(11-20) hexagonal SrAuBi surface (P6<sub>3</sub>mc), d<sub>slab</sub> = 4.8 Å by r2SCAN (remark: doubtful: it includes the strain energy of another functional's geometry) -> γ<sub>surf</sub> 0.6 J m⁻²
(100) tetragonal ReCr<sub>2</sub>O<sub>6</sub> surface (P4<sub>2</sub>/mnm), d<sub>slab</sub> = 6.7 Å by r2SCAN -> γ<sub>surf</sub> 1.7 J m⁻²
(010) orthorhombic Ti<sub>2</sub>CrCN<sub>2</sub> surface (Immm), d<sub>slab</sub> = 8.3 Å by r2SCAN -> γ<sub>surf</sub> 1.6 J m⁻²
(100) tetragonal Nb<sub>4</sub>CrN<sub>5</sub> surface (I4/m), d<sub>slab</sub> = 10.3 Å by HSE06 (remark: doubtful: it includes the strain energy of another functional's geometry) -> γ<sub>surf</sub> 1.4 J m⁻²
LaScNi2Ga2 (P-3m1), (10-10) surface, 14.7 Å film by HSE12s (remark: doubtful: it includes the strain energy of another functional's geometry) -> γ<sub>surf</sub> 1.4 J m⁻²
(010) monoclinic Zr<sub>2</sub>NiGe<sub>2</sub> surface (C2/m), d<sub>slab</sub> = 7.9 Å by PBEsol -> γ<sub>surf</sub> 2.3 J m⁻²
SrPt2InSb (P21/m), (010) surface, 6.8 Å film by r2SCAN -> γ<sub>surf</sub> 0.9 J m⁻²
HfPdSi (Pnma), (001) surface, 3.8 Å film by r2SCAN -> γ<sub>surf</sub> 2.3 J m⁻²
(110) tetragonal Fe<sub>5</sub>Co<sub>3</sub>PdNi surface (P4mm), d<sub>slab</sub> = 7.6 Å by HISS (remark: doubtful: it includes the strain energy of another functional's geometry) -> γ<sub>surf</sub> 1.9 J m⁻²
PtSbSe (P3m1), (11-20) surface, 11.7 Å film by r²SCAN+SOC (remark: doubtful: it includes the strain energy of another functional's geometry) -> γ<sub>surf</sub> 0.8 J m⁻²
(101) tetragonal Fe<sub>2</sub>Pt<sub>2</sub>Ni<sub>3</sub> surface (I4/mmm), d<sub>slab</sub> = 7.8 Å by BEEF-vdW (remark: doubtful: it includes the strain energy of another functional's geometry) -> γ<sub>surf</sub> 2.1 J m⁻²
(100) tetragonal Ti<sub>4</sub>NbN<sub>4</sub> surface (I4/m), d<sub>slab</sub> = 10.0 Å by HSE06 (remark: doubtful: it includes the strain energy of another functional's geometry) -> γ<sub>surf</sub> 2.4 J m⁻²
(001) α-RhBi<sub>2</sub> surface, d<sub>slab</sub> = 12.3 Å by r2SCAN -> γ<sub>surf</sub> 0.8 J m⁻²
(11-20) hexagonal LaTaSi<sub>3</sub> surface (P6<sub>3</sub>/mmc), d<sub>slab</sub> = 9.3 Å by HSEsol+SOC (remark: doubtful: it includes the strain energy of another functional's geometry) -> γ<sub>surf</sub> 1.9 J m⁻²
(010) orthorhombic BaSnBi<sub>2</sub> surface (Cmcm), d<sub>slab</sub> = 12.3 Å by r2SCAN -> γ<sub>surf</sub> 0.4 J m⁻²
AgBr₃Mn (#12), (010)-oriented surface, 12.2-Å-thick slab by HSE06 -> γ<sub>surf</sub> 0.1 J m⁻²
(001) monoclinic Co<sub>5</sub>Pd<sub>2</sub> surface (C2/m), d<sub>slab</sub> = 15.1 Å by PET-OMat-S (machine-learned potential) -> γ<sub>surf</sub> 1.7 J m⁻²
(10-10) trigonal Ti<sub>6</sub>In<sub>2</sub>N surface (P-3m1), d<sub>slab</sub> = 5.1 Å by PET-OMat-S (machine-learned potential) -> γ<sub>surf</sub> 1.4 J m⁻²
(10-10) hexagonal CaPtSn surface (P-62m), d<sub>slab</sub> = 12.7 Å by HSE06 (remark: doubtful: it includes the strain energy of another functional's geometry) -> γ<sub>surf</sub> 1.0 J m⁻²
(100) tetragonal ordered CdSe<sub>0.5</sub>Te<sub>0.5</sub> surface (P4/nmm), d<sub>slab</sub> = 4.2 Å by PBEsol -> γ<sub>surf</sub> 0.3 J m⁻²
(10-10) trigonal BaV<sub>2</sub>CoO<sub>8</sub> surface (P-3), d<sub>slab</sub> = 13.4 Å by SevenNet-0 (machine-learned potential) -> γ<sub>surf</sub> 0.4 J m⁻²
(11-20) trigonal NiCu<sub>3</sub>Al<sub>6</sub> surface (P3m1), d<sub>slab</sub> = 8.2 Å by MS-PBEl (remark: doubtful: it includes the strain energy of another functional's geometry) -> γ<sub>surf</sub> 1.2 J m⁻²
(101) tetragonal Co<sub>4</sub>PdAl<sub>5</sub> surface (P4/mmm), d<sub>slab</sub> = 5.5 Å by HSE06 (remark: doubtful: it includes the strain energy of another functional's geometry) -> γ<sub>surf</sub> 1.7 J m⁻²
(10-10) trigonal La<sub>3</sub>ZnIn<sub>2</sub> surface (P-3m1), d<sub>slab</sub> = 14.1 Å by MACE-MPA-0 (machine-learned potential) -> γ<sub>surf</sub> 0.8 J m⁻²
Ba2Cu2BiS5 (C2/m), (010) surface, 8.1 Å film by PET-MAD-S 1.6 (machine-learned potential) -> γ<sub>surf</sub> 0.5 J m⁻²
(110) orthorhombic Bi<sub>2</sub>SeO<sub>6</sub> surface (Ccce), d<sub>slab</sub> = 5.3 Å by r²SCAN+D3(BJ)-ATM -> γ<sub>surf</sub> 0.4 J m⁻²
(010) double perovskite Ca<sub>2</sub>NiWO<sub>6</sub> surface, d<sub>slab</sub> = 8.3 Å by HSE06 -> γ<sub>surf</sub> 1.4 J m⁻²
(010) double perovskite MgLa<sub>2</sub>IrO<sub>6</sub> surface, d<sub>slab</sub> = 11.2 Å by PBEsol -> γ<sub>surf</sub> 1.5 J m⁻²
(001) tetragonal Zr<sub>4</sub>Al surface (I4/m), d<sub>slab</sub> = 8.5 Å by TM (remark: doubtful: it includes the strain energy of another functional's geometry) -> γ<sub>surf</sub> 1.8 J m⁻²
(101) tetragonal Tl<sub>2</sub>SeCl<sub>2</sub>Br<sub>4</sub> surface (I4/m), d<sub>slab</sub> = 11.6 Å by LDA (remark: doubtful: it includes the strain energy of another functional's geometry) -> γ<sub>surf</sub> 0.1 J m⁻²
Co2NiCu (R3m), (11-20) surface, 4.9 Å film by EAM (force field) -> γ<sub>surf</sub> 2.1 J m⁻²
(11-20) rhombohedral ordered In<sub>0.25</sub>Al<sub>0.75</sub>P<sub>0.75</sub>Sb<sub>0.25</sub> surface (R3m), d<sub>slab</sub> = 8.1 Å by PET-OMAD-S (machine-learned potential) -> γ<sub>surf</sub> 0.7 J m⁻²